| Crystal | Symmetry | Method | Remark | ΔH$_{mix}$ relative to Nb$_{5}$Ru$_{6}$Pt (Immm) and Nb$_{5}$Co$_{6}$Pt (Immm) [meV/atom] |
|---|---|---|---|---|
| Co$_{4}$Nb$_{5}$PtRu$_{2}$ | Imm2, No. 44 | DFT (r2SCAN) | doubtful: the cell and its end members may not have kept one structure | -8.573 |